breaking of the Si-N bond in a cluster model of SiCN, Si(OH)$_{3}$-NHSi(CH$_{3}$)$_{3}$, by HF with H$_{3}$O⁺ participation in the aqueous phase, 3 extra explicit H2O, [preassociated etchant] = 1 M, associative mechanism / r2SCAN-D4/SMD//B3LYP-D4 (remark: this method missed its lab check) / G$_{rel}$ of the reactant complex (RC) at 25 °C, with the infinitely separated reactants set to zero: -12.5 kJ/mol / first transition-state free energy referenced to the reactants at infinite separation (silicon–fluorine bond formation, 25 °C): 8.2 kJ/mol / G$_{rel}$ of the intermediate (adduct, 25 °C, separated reactants as reference): -38.3 kJ/mol / Gibbs free energy of TS2 (Si–N bond cleavage) relative to the separated reactants at 25 °C: -9.5 kJ/mol / free energy of the product complex with respect to the isolated reactants at 25 °C: -92.1 kJ/mol
aqueous HF plus H$_{3}$O⁺ etching step breaking the Si-O bond of Si(CH$_{2}$CH$_{2}$CF$_{3}$)(CH$_{3}$)$_{2}$-OSiH$_{3}$ (silylated oxide or low-k film cluster model), extra explicit H2O: 3, etchant: 1 mol/L, preassociated, pathway: direct, no adduct / LC-ωPBE-D3(BJ)/SMD//B3LYP-D4 (remark: this method missed its lab check) / G$_{rel}$ of the reactant complex (RC) at 25 °C, with the infinitely separated reactants set to zero: 31.0 kJ/mol / transition-state free energy at 25 °C for silicon–fluorine bond formation, silicon–oxygen bond cleavage and 3 hydrogen transfers, referenced to infinitely separated reactants: 86.2 kJ/mol / free energy of the product complex with respect to the isolated reactants at 25 °C: 20.9 kJ/mol
Si–O bond cleavage in Si(OH)$_{2}$F-OSiH$_{3}$ (a cluster model of SiO$_{2}$) by HF$_{2}$⁻ in aqueous solution, associative pathway, 2 additional explicit waters, etchant concentration 1 mol/L / DLPNO-CCSD(T)/CBS//B3LYP-D4 plus ωB97M-V/SMD solvation (remark: this method missed its lab check) / G$_{rel}$ of the reactant complex (RC) at 25 °C, with the infinitely separated reactants set to zero: 8.1 kJ/mol / first transition-state free energy referenced to the reactants at infinite separation (silicon–fluorine bond formation, 25 °C): 24.9 kJ/mol / ΔG of the first intermediate (adduct) vs. separated reactants at 25 °C: 9.9 kJ/mol / ΔG(IM2) relative to isolated reactants (adduct, T = 25 °C): 29.4 kJ/mol / free energy of the product complex with respect to the isolated reactants at 25 °C: -7.7 kJ/mol
aqueous-phase scission of the silicon–oxygen bond in Si(OSiH$_{3}$)F$_{2}$-OSiH$_{3}$ (a molecular model for SiO$_{2}$) by the F⁻ ion, associative pathway, 2 additional explicit waters, etchant concentration 1 mol/L / DLPNO-CCSD(T)/CBS//B3LYP-D4 plus ωB97M-V/SMD solvation (remark: this method missed its lab check) / G$_{rel}$ of the reactant complex (RC) at 25 °C, with the infinitely separated reactants set to zero: 38.4 kJ/mol / ΔG of the first intermediate (adduct) vs. separated reactants at 25 °C: -22.7 kJ/mol / relative free energy of TS2 at 25 °C (Si-O bond formation, separated reactants taken as zero): 8.5 kJ/mol / ΔG(IM2) relative to isolated reactants (adduct, T = 25 °C): 8.9 kJ/mol / G(TS3, 2 H transfers) − ΣG(isolated reactants) at 25 °C: 54.3 kJ/mol / relative free energy ΔG of the adduct INT3 at 25 °C with the separated reactants as reference: 33.9 kJ/mol
HF$_{2}$⁻-induced splitting of the Ti–O bond in a water-solvated titanium silicate cluster (TiF$_{3}$-OSi(OH)$_{3}$), with 3 extra explicit water molecules and 1 M etchant, route where the new group first attaches to the metal / r2SCAN-D4/SMD//B3LYP-D4 (remark: this method missed its lab check; includes the metal's uptake of water; the metal may hold too few waters; forms with a further bridge, which can be much lower, were left out) / G$_{rel}$ of the reactant complex (RC) at 25 °C, with the infinitely separated reactants set to zero: -64.1 kJ/mol / ΔG at 25 °C from the separated reactants to the first transition state (Ti–F bond formation with hydrogen transfer): -33.7 kJ/mol / free energy of intermediate 1 (bond not yet cleaved, new ligand other than water bound to the metal) at 25 °C with respect to the separated reactants: -83.2 kJ/mol / relative free energy of TS2 at 25 °C (Ti-F bond formation, separated reactants taken as zero): -56.5 kJ/mol / Gibbs free energy of the second intermediate (bond intact, new non-water ligand on the metal) relative to the separated reactants at 25 °C: -80.5 kJ/mol / G(INT3) − G(separated reactants) at 25 °C with the bond intact and a new non-water group bound to the metal: -97.3 kJ/mol
reaction SiF$_{3}$-SiH$_{2}$OH + OH⁻ (Si-Si cleavage, aqueous, Si cluster model), associative pathway, 3 additional explicit waters, etchant concentration 1 mol/L / ωB97M-V/SMD//B3LYP-D4 (remark: this method missed its lab check) / G$_{rel}$ of the reactant complex (RC) at 25 °C, with the infinitely separated reactants set to zero: -26.6 kJ/mol / ΔG at 25 °C from the separated reactants to the first transition state (Si–O bond formation with hydrogen transfer): -11.2 kJ/mol / ΔG of the first intermediate (adduct) vs. separated reactants at 25 °C: -80.4 kJ/mol / Gibbs energy of the second transition state relative to the separated reactants (Si-O forms, Si-Si breaks and H transfer, 25 °C): 14.3 kJ/mol / free energy of intermediate 2, with the bond cleaved and a new group on the centre, relative to the isolated reactants at 25 °C: -27.4 kJ/mol / G(TS3, 3 H transfers) − ΣG(isolated reactants) at 25 °C: -5.6 kJ/mol
Ta–O bond cleavage in TaO(OH)$_{2}$-OTaO(OH)$_{2}$ (a cluster model of Ta$_{2}$O$_{5}$) by HF$_{2}$⁻ in aqueous solution, with 6 extra explicit water molecules and 1 M etchant, route where the new group first attaches to the metal / ωB97M-V/C-PCM//B3LYP-D4 (remark: this method missed its lab check; includes the metal's uptake of water; the metal may hold too few waters; forms with a further bridge, which can be much lower, were left out) / G$_{rel}$ of the reactant complex (RC) at 25 °C, with the infinitely separated reactants set to zero: -168.5 kJ/mol / first transition-state free energy referenced to the reactants at infinite separation (tantalum–fluorine bond formation, 25 °C): -119.0 kJ/mol / free energy of intermediate 1 (bond not yet cleaved, new ligand other than water bound to the metal) at 25 °C with respect to the separated reactants: -191.2 kJ/mol / Gibbs free energy of TS2 (Ta–F bond formation and 2 H transfers) relative to the separated reactants at 25 °C: -144.8 kJ/mol / Gibbs free energy of the second intermediate (bond intact, new non-water ligand on the metal) relative to the separated reactants at 25 °C: -236.9 kJ/mol / TS3 free energy referenced to the free reactants (H transfer, 25 °C): -178.2 kJ/mol
the aqueous oxidation of the Si-Si bond of SiHF-Si on an edge of a ten-atom cage cut from silicon and capped with H, as on a (100) face (a cluster model of silicon) by H2O2 with F⁻, 3 further explicit waters, etchant at 1 mol/L, its parts already together, multistep oxidation / LC-ωPBE-D3(BJ)/SMD//B3LYP-D4 (remark: this method missed its lab check) / G$_{rel}$ of the reactant complex (RC) at 25 °C, with the infinitely separated reactants set to zero: 17.7 kJ/mol / ΔG of the first intermediate (adduct) vs. separated reactants at 25 °C: 20.8 kJ/mol / Gibbs free energy of TS2 (2 H transfers) relative to the separated reactants at 25 °C: 27.6 kJ/mol / ΔG(IM2) relative to isolated reactants (adduct, T = 25 °C): 18.9 kJ/mol / Gibbs energy of the third transition state relative to the separated reactants (2 Si-O bonds form, Si-Si breaks and O-O breaks, 25 °C): 89.9 kJ/mol / free energy of the product complex with respect to the isolated reactants at 25 °C: -491.1 kJ/mol
HO$_{2}$⁻-induced Zr–O scission in Zr(OH)$_{3}$-OZr(OH)$_{3}$ (a cluster mimicking ZrO$_{2}$) in aqueous medium via a pathway that preserves the reagent's O–O bond, with 3 extra explicit water molecules and 1 M etchant, route where the new group first attaches to the metal / ωB97M-V/SMD//B3LYP-D4 (remark: this method missed its lab check; includes the metal's uptake of water; the metal may hold too few waters; forms with a further bridge, which can be much lower, were left out) / G$_{rel}$ of the reactant complex (RC) at 25 °C, with the infinitely separated reactants set to zero: -92.3 kJ/mol / first transition-state free energy referenced to the reactants at infinite separation (zirconium–oxygen bond formation, 25 °C): -81.9 kJ/mol / free energy of intermediate 1 (bond not yet cleaved, new ligand other than water bound to the metal) at 25 °C with respect to the separated reactants: -120.2 kJ/mol / Gibbs free energy of the second intermediate (bond intact, new non-water ligand on the metal) relative to the separated reactants at 25 °C: -124.9 kJ/mol / TS3 free energy referenced to the free reactants (H transfer, 25 °C): -96.4 kJ/mol / G(INT3) − G(separated reactants) at 25 °C with the bond intact and a new non-water group bound to the metal: -142.1 kJ/mol
aqueous cleavage of the Si-Si bond of SiH(OSiH3)(SiH3)-SiH3 (a cluster model of silicon's native oxide) by F⁻ with NH4⁺, 3 extra explicit H2O, [preassociated etchant] = 1 M, associative mechanism / LC-ωPBE-D3(BJ)/SMD//B3LYP-D4 (remark: this method missed its lab check) / G$_{rel}$ of the reactant complex (RC) at 25 °C, with the infinitely separated reactants set to zero: 18.2 kJ/mol / ΔG of the first intermediate (adduct) vs. separated reactants at 25 °C: 31.8 kJ/mol / free energy of intermediate 2, with the bond cleaved and a new group on the centre, relative to the isolated reactants at 25 °C: 78.2 kJ/mol / G(TS3, 2 H transfers) − ΣG(isolated reactants) at 25 °C: 87.7 kJ/mol / free energy of the product complex with respect to the isolated reactants at 25 °C: -58.9 kJ/mol
hydrolysis of the Si–H bond of the silicon cluster model Si(SiH$_{3}$)$_{3}$-H in water, 1 extra explicit H2O, pure water with no added etchant, direct, adduct-free / PBE0-D3(BJ)/SMD//B3LYP-D4 (remark: this method missed its lab check) / G$_{rel}$ of the reactant complex (RC) at 25 °C, with the infinitely separated reactants set to zero: 19.2 kJ/mol / Gibbs energy of activation Δ‡G from separated reactants (silicon–oxygen bond formation, silicon–hydrogen bond cleavage and 2 hydrogen transfers, T = 25 °C): 163.4 kJ/mol / free energy of the product complex with respect to the isolated reactants at 25 °C: -14.1 kJ/mol
cleavage of the Si–O bond in Si(OH)$_{3}$-OSi(CH$_{3}$)$_{3}$ (a model cluster for a silylated oxide or low-k dielectric) by aqueous OH⁻, associative pathway, 3 additional explicit waters, etchant concentration 1 mol/L / r2SCAN-D4/SMD//B3LYP-D4 (remark: this method missed its lab check) / G$_{rel}$ of the reactant complex (RC) at 25 °C, with the infinitely separated reactants set to zero: -14.6 kJ/mol / first transition-state free energy referenced to the reactants at infinite separation (silicon–oxygen bond formation, 25 °C): 37.3 kJ/mol / G$_{rel}$ of the intermediate (adduct, 25 °C, separated reactants as reference): 25.9 kJ/mol / Gibbs free energy of TS2 (Si–O bond cleavage) relative to the separated reactants at 25 °C: 36.6 kJ/mol / free energy of the product complex with respect to the isolated reactants at 25 °C: -6.7 kJ/mol
cleavage of the Si–N bond of the silicon nitride cluster model Si(NH$_{2}$)$_{2}$(OH)-NHSiH$_{3}$ by HF in aqueous solution, without additional explicit water molecules, etchant 1 mol L⁻¹, associative route / ωB97M-V/SMD//B3LYP-D4 (remark: this method missed its lab check) / G$_{rel}$ of the reactant complex (RC) at 25 °C, with the infinitely separated reactants set to zero: -7.7 kJ/mol / first transition-state free energy referenced to the reactants at infinite separation (silicon–fluorine bond formation, 25 °C): 12.1 kJ/mol / ΔG of the first intermediate (adduct) vs. separated reactants at 25 °C: -73.9 kJ/mol / ΔG of TS2 vs. separated reactants (H transfer, 25 °C): 42.8 kJ/mol / ΔG(IM2) relative to isolated reactants (adduct, T = 25 °C): -9.7 kJ/mol / TS3 free energy vs. free reactants (Si-N bond rupture, 25 °C): -3.7 kJ/mol
aqueous-phase scission of the germanium–selenium bond in GeH$_{2}$(OH)-SeGeH$_{3}$ (a molecular model for GeSe) by HCl, 3 extra explicit H2O, [preassociated etchant] = 1 M, associative mechanism / LC-ωPBE-D3(BJ)/SMD//B3LYP-D4 (remark: this method missed its lab check) / G$_{rel}$ of the reactant complex (RC) at 25 °C, with the infinitely separated reactants set to zero: 11.3 kJ/mol / G$_{rel}$ of the intermediate (adduct, 25 °C, separated reactants as reference): 38.8 kJ/mol / Gibbs free energy of TS2 (Ge–Se bond cleavage) relative to the separated reactants at 25 °C: 56.1 kJ/mol / free energy of the product complex with respect to the isolated reactants at 25 °C: 25.3 kJ/mol
reaction in water of the HF$_{2}$⁻ anion with the silicon nitride model compound Si(OH)$_{3}$-NHSiH$_{3}$ to break the Si–N bond, microsolvated with 1 extra H2O, 1 mol·L⁻¹ etchant, associative (via adduct) / r2SCAN-D4/SMD//B3LYP-D4 (remark: this method missed its lab check; with so few waters the separated reactants lie too high, so the etchant seems too reactive) / G$_{rel}$ of the reactant complex (RC) at 25 °C, with the infinitely separated reactants set to zero: -1.6 kJ/mol / first transition-state free energy referenced to the reactants at infinite separation (silicon–fluorine bond formation, 25 °C): 35.5 kJ/mol / ΔG of the first intermediate (adduct) vs. separated reactants at 25 °C: 14.6 kJ/mol / Gibbs free energy of TS2 (2 H transfers) relative to the separated reactants at 25 °C: 44.9 kJ/mol / ΔG(IM2) relative to isolated reactants (adduct, T = 25 °C): 2.6 kJ/mol / TS3 free energy vs. free reactants (Si-N bond rupture, 25 °C): 5.6 kJ/mol
aqueous-phase Si–F scission of Si(OH)$_{3}$-F by the OH⁻ ion, associative pathway, 2 additional explicit waters, etchant concentration 1 mol/L / PBE0-D3(BJ)/SMD//B3LYP-D4 (remark: this method missed its lab check) / G$_{rel}$ of the reactant complex (RC) at 25 °C, with the infinitely separated reactants set to zero: -35.7 kJ/mol / ΔG at 25 °C from the separated reactants to the first transition state (Si–O bond formation with hydrogen transfer): 15.9 kJ/mol / G$_{rel}$ of the intermediate (adduct, 25 °C, separated reactants as reference): -27.0 kJ/mol / Gibbs free energy of TS2 (Si–F bond cleavage) relative to the separated reactants at 25 °C: -20.1 kJ/mol / free energy of the product complex with respect to the isolated reactants at 25 °C: -51.3 kJ/mol
hydrolytic cleavage of the molybdenum–oxygen bond of the MoO$_{3}$ model compound MoO$_{2}$(OH)-OMoO$_{2}$OH by H$_{3}$O⁺ in aqueous acid, no further explicit waters, etchant at 1 mol/L, hydrolysis / ωB97M-V/SMD//B3LYP-D4 (remark: this method missed its lab check; includes the metal's uptake of water; the metal may hold too few waters; with so few waters the separated reactants lie too high, so the etchant seems too reactive; forms with a further bridge, which can be much lower, were left out) / G$_{rel}$ of the reactant complex (RC) at 25 °C, with the infinitely separated reactants set to zero: 0.9 kJ/mol / free energy of the product complex with respect to the isolated reactants at 25 °C: 43.8 kJ/mol
Si–O cleavage reaction Si(CH$_{3}$)$_{2}$(OH)–OSi(OH)$_{3}$ + HF$_{2}$⁻ + NH$_{4}$⁺ in water (cluster model of low-κ OSG), 3 extra explicit H2O, [preassociated etchant] = 1 M, associative mechanism / r2SCAN-D4/SMD//B3LYP-D4 (remark: this method missed its lab check) / G$_{rel}$ of the reactant complex (RC) at 25 °C, with the infinitely separated reactants set to zero: -4.5 kJ/mol / first transition-state free energy referenced to the reactants at infinite separation (silicon–fluorine bond formation, 25 °C): 62.9 kJ/mol / G$_{rel}$ of the intermediate (adduct, 25 °C, separated reactants as reference): 53.1 kJ/mol / G(TS2) − G(separated reactants) for Si–O bond breaking with H transfer at 25 °C: 55.3 kJ/mol / free energy of the product complex with respect to the isolated reactants at 25 °C: 4.8 kJ/mol
reaction in water of the H$_{2}$PO$_{4}$⁻ anion with the silicon nitride model compound Si(NHSiH$_{3}$)F$_{2}$-NHSiH$_{3}$ to break the Si–N bond, associative pathway, 3 additional explicit waters, etchant concentration 1 mol/L / ωB97M-V/SMD//B3LYP-D4 (remark: this method missed its lab check) / G$_{rel}$ of the reactant complex (RC) at 25 °C, with the infinitely separated reactants set to zero: 17.1 kJ/mol / first transition-state free energy referenced to the reactants at infinite separation (silicon–oxygen bond formation, 25 °C): 38.1 kJ/mol / ΔG of the first intermediate (adduct) vs. separated reactants at 25 °C: 0.5 kJ/mol / Gibbs free energy of TS2 (2 H transfers) relative to the separated reactants at 25 °C: 25.6 kJ/mol / ΔG(IM2) relative to isolated reactants (adduct, T = 25 °C): -6.8 kJ/mol / TS3 free energy vs. free reactants (Si-N bond rupture, 25 °C): 2.8 kJ/mol
hydrolytic cleavage of the silicon–oxygen bond of the SiO$_{2}$ model compound Si(OH)$_{2}$F-OSi(OH)$_{3}$ by H$_{3}$O⁺ in aqueous acid, microsolvated with 1 extra H2O, 1 mol·L⁻¹ etchant, associative (via adduct) / PBE0-D3(BJ)/SMD//B3LYP-D4 (remark: this method missed its lab check; with so few waters the separated reactants lie too high, so the etchant seems too reactive) / G$_{rel}$ of the reactant complex (RC) at 25 °C, with the infinitely separated reactants set to zero: 23.6 kJ/mol / first transition-state free energy referenced to the reactants at infinite separation (silicon–oxygen bond formation, 25 °C): 63.8 kJ/mol / ΔG of the first intermediate (adduct) vs. separated reactants at 25 °C: 62.2 kJ/mol / ΔG of TS2 vs. separated reactants (H transfer, 25 °C): 90.5 kJ/mol / ΔG(IM2) relative to isolated reactants (adduct, T = 25 °C): 90.5 kJ/mol / TS3 free energy referenced to the free reactants (H transfer, 25 °C): 90.4 kJ/mol
the aqueous cleavage of the Hf-N bond of HfF3-NHHf(OH)3 (a cluster model of the oxidised surface of a nitride of Hf) by HF, 3 further explicit waters, etchant at 1 mol/L, a path on which the metal first binds the new group / r2SCAN-D4/SMD//B3LYP-D4 (remark: this method missed its lab check; includes the metal's uptake of water; the metal may hold too few waters; forms with a further bridge, which can be much lower, were left out) / G$_{rel}$ of the reactant complex (RC) at 25 °C, with the infinitely separated reactants set to zero: -174.4 kJ/mol / first transition-state free energy referenced to the reactants at infinite separation (hafnium–fluorine bond formation, 25 °C): -139.5 kJ/mol / Gibbs free energy of the intermediate (bond intact, new non-water ligand on the metal) relative to the separated reactants at 25 °C: -227.9 kJ/mol / Gibbs free energy of TS2 (Hf–N bond cleavage) relative to the separated reactants at 25 °C: -163.5 kJ/mol / free energy of the product complex with respect to the isolated reactants at 25 °C: -276.2 kJ/mol
Si-H bond oxidation of SiF$_{3}$-H by H$_{2}$O$_{2}$/HCl in water, 3 extra explicit H2O, preassociated etchant at 1 mol/L, multistep oxidation / r2SCAN-D4/SMD//B3LYP-D4 (remark: this method missed its lab check) / G$_{rel}$ of the reactant complex (RC) at 25 °C, with the infinitely separated reactants set to zero: 28.3 kJ/mol / G$_{rel}$ of the intermediate (adduct, 25 °C, separated reactants as reference): 33.5 kJ/mol / Gibbs energy of the second transition state relative to the separated reactants (Si-O forms, H-O forms, Si-H breaks, O-O breaks and H transfer, 25 °C): 44.8 kJ/mol / free energy of the product complex with respect to the isolated reactants at 25 °C: -434.5 kJ/mol
the aqueous cleavage of the Hf-O bond of Hf(OH)3-OAl(OH)2(H2O) (a cluster model of doped or mixed HfO2) by HF with H3O⁺, 3 further explicit waters, etchant at 1 mol/L, its parts already together, a path on which the metal first binds the new group / LC-ωPBE-D3(BJ)/SMD//B3LYP-D4 (remark: this method missed its lab check; includes the metal's uptake of water; the metal may hold too few waters; forms with a further bridge, which can be much lower, were left out) / G$_{rel}$ of the reactant complex (RC) at 25 °C, with the infinitely separated reactants set to zero: -122.8 kJ/mol / first transition-state free energy referenced to the reactants at infinite separation (hafnium–fluorine bond formation, 25 °C): -71.7 kJ/mol
hydrolytic Si–Cl bond cleavage by aqueous acid (H$_{3}$O⁺) in the Si(SiH$_{3}$)$_{3}$–Cl cluster model of halogen-etched Si, no added explicit waters, c(etchant) = 1 mol dm⁻³, adduct-free direct pathway / LC-ωPBE-D3(BJ)/SMD//B3LYP-D4 (remark: this method missed its lab check; with so few waters the separated reactants lie too high, so the etchant seems too reactive) / G$_{rel}$ of the reactant complex (RC) at 25 °C, with the infinitely separated reactants set to zero: 26.1 kJ/mol / Gibbs free energy of the transition state (Si–O formation, Si–Cl cleavage and H transfer) relative to the separated reactants at 25 °C: 196.4 kJ/mol / free energy of the product complex with respect to the isolated reactants at 25 °C: 62.7 kJ/mol
reaction Si(SiH$_{3}$)F$_{2}$-SiH$_{3}$ + HF$_{2}$⁻ (Si-Si cleavage, aqueous, Si cluster model), microsolvated with 1 extra H2O, 1 mol·L⁻¹ etchant, associative (via adduct) / PBE0-D3(BJ)/SMD//B3LYP-D4 (remark: this method missed its lab check; with so few waters the separated reactants lie too high, so the etchant seems too reactive) / G$_{rel}$ of the reactant complex (RC) at 25 °C, with the infinitely separated reactants set to zero: 32.2 kJ/mol / ΔG of the first intermediate (adduct) vs. separated reactants at 25 °C: 4.0 kJ/mol / G(TS2) − G(separated reactants) for the Si–Si bond-breaking step at 25 °C: 64.2 kJ/mol / free energy of intermediate 2, with the bond cleaved and a new group on the centre, relative to the isolated reactants at 25 °C: 60.0 kJ/mol / free energy of the product complex with respect to the isolated reactants at 25 °C: -117.3 kJ/mol
breaking of the Si-O bond in a cluster model of SiO$_{2}$, Si(OSiH$_{3}$)(OH)$_{2}$-OSiH$_{3}$, by H$_{3}$PO$_{4}$ with H$_{3}$O⁺ participation in the aqueous phase, 3 extra explicit H2O, [preassociated etchant] = 1 M, associative mechanism / r2SCAN-D4/SMD//B3LYP-D4 (remark: this method missed its lab check) / G$_{rel}$ of the reactant complex (RC) at 25 °C, with the infinitely separated reactants set to zero: 24.2 kJ/mol / first transition-state free energy referenced to the reactants at infinite separation (silicon–oxygen bond formation, 25 °C): 69.9 kJ/mol / ΔG of the first intermediate (adduct) vs. separated reactants at 25 °C: 58.4 kJ/mol / ΔG of TS2 vs. separated reactants (H transfer, 25 °C): 66.3 kJ/mol / ΔG(IM2) relative to isolated reactants (adduct, T = 25 °C): 70.7 kJ/mol / free energy of the product complex with respect to the isolated reactants at 25 °C: 40.4 kJ/mol
hydrolytic cleavage of the tin–oxygen bond of the SnO$_{2}$ model compound Sn(OH)$_{2}$F-OSn(OH)$_{3}$ by H$_{3}$O⁺ in aqueous acid, 3 additional explicit water molecules, 1 M etchant, hydrolysis / ωB97M-V/C-PCM//B3LYP-D4 (remark: this method missed its lab check; includes the metal's uptake of water; the metal may hold too few waters; forms with a further bridge, which can be much lower, were left out) / G$_{rel}$ of the reactant complex (RC) at 25 °C, with the infinitely separated reactants set to zero: -119.5 kJ/mol / Gibbs free energy of activation for Sn–O bond cleavage at 25 °C relative to the separated reactants: -66.6 kJ/mol
the aqueous cleavage of the Si-O bond of Si(OH)3-OSi(NH2)3 (a cluster model of silicon oxynitride) by HF with H3O⁺, 3 further explicit waters, etchant at 1 mol/L, its parts already together, associative path / ωB97M-V/C-PCM//B3LYP-D4 (remark: this method missed its lab check) / G$_{rel}$ of the reactant complex (RC) at 25 °C, with the infinitely separated reactants set to zero: -43.9 kJ/mol / first transition-state free energy referenced to the reactants at infinite separation (silicon–fluorine bond formation, 25 °C): -10.7 kJ/mol / G$_{rel}$ of the intermediate (adduct, 25 °C, separated reactants as reference): -53.6 kJ/mol / G(TS2) − G(separated reactants) for Si–O bond breaking with H transfer at 25 °C: -22.4 kJ/mol / free energy of the product complex with respect to the isolated reactants at 25 °C: -59.3 kJ/mol
aqueous cleavage of the Si-O bond of Si(OSi(OH)3)F2-OSi(OH)3 (a cluster model of SiO2) by water (helped by H3PO4), associative pathway, 3 additional explicit waters, etchant concentration 1 mol/L / ωB97M-V/SMD//B3LYP-D4 (remark: this method missed its lab check) / G$_{rel}$ of the reactant complex (RC) at 25 °C, with the infinitely separated reactants set to zero: 1.2 kJ/mol / first transition-state free energy referenced to the reactants at infinite separation (silicon–oxygen bond formation, 25 °C): 39.8 kJ/mol / ΔG of the first intermediate (adduct) vs. separated reactants at 25 °C: 35.8 kJ/mol / ΔG of TS2 vs. separated reactants (H transfer, 25 °C): 52.5 kJ/mol / ΔG(IM2) relative to isolated reactants (adduct, T = 25 °C): 38.9 kJ/mol / relative free energy ΔG of the adduct INT3 at 25 °C with the separated reactants as reference: 37.8 kJ/mol
aqueous NH$_{3}$-assisted hydrolysis of the Si-O bond of Si(OH)$_{2}$-O in the ring Si(OH)$_{2}$O(SiH$_{2}$O)$_{3}$ (a cluster model of SiO$_{2}$), associative pathway, 3 additional explicit waters, etchant concentration 1 mol/L / LC-ωPBE-D3(BJ)/SMD//B3LYP-D4 (remark: this method missed its lab check) / G$_{rel}$ of the reactant complex (RC) at 25 °C, with the infinitely separated reactants set to zero: 8.7 kJ/mol / ΔG at 25 °C from the separated reactants to the first transition state (Si–O bond formation with hydrogen transfer): 49.7 kJ/mol / G$_{rel}$ of the intermediate (adduct, 25 °C, separated reactants as reference): 37.2 kJ/mol / Gibbs free energy of TS2 (Si–O bond cleavage) relative to the separated reactants at 25 °C: 61.4 kJ/mol / free energy of the product complex with respect to the isolated reactants at 25 °C: 12.3 kJ/mol
oxidative attack of H$_{2}$O$_{2}$ on the Si–Si bond of the SiGe model cluster SiF$_{3}$-Si(SiH$_{3}$)$_{2}$GeH$_{3}$ in aqueous solution, microsolvated by 3 additional H2O, c(etchant) = 1 mol/L, oxidation in multiple steps / ωB97M-V/C-PCM//B3LYP-D4 (remark: this method missed its lab check) / G$_{rel}$ of the reactant complex (RC) at 25 °C, with the infinitely separated reactants set to zero: 29.9 kJ/mol / ΔG at 25 °C from the separated reactants to the first transition state (Si–O bond formation with hydrogen transfer): 44.0 kJ/mol / G$_{rel}$ of the intermediate (adduct, 25 °C, separated reactants as reference): 41.9 kJ/mol / free energy of the second transition state (Si–O bond forming, Si–Si and O–O bonds breaking, hydrogen transfer) with respect to the isolated reactants at 25 °C: 69.1 kJ/mol / free energy of the product complex with respect to the isolated reactants at 25 °C: -475.4 kJ/mol
the aqueous cleavage of the Ge-Si bond of GeH2(SiH3)-SiH3 (a cluster model of SiGe) by HF, 2 further explicit waters, etchant at 1 mol/L, direct path with no adduct / PBE0-D3(BJ)/SMD//B3LYP-D4 (remark: this method missed its lab check) / G$_{rel}$ of the reactant complex (RC) at 25 °C, with the infinitely separated reactants set to zero: 28.7 kJ/mol / transition-state free energy at 25 °C for germanium–fluorine bond formation, germanium–silicon bond cleavage and 3 hydrogen transfers, referenced to infinitely separated reactants: 187.4 kJ/mol / free energy of the product complex with respect to the isolated reactants at 25 °C: 37.7 kJ/mol